Calculated properties

r2SCAN+rVV10 predicts that monoclinic Bi₂Mg [No. 12] has a N(EF) including spin-orbit coupling of 0.46 per eV per atom.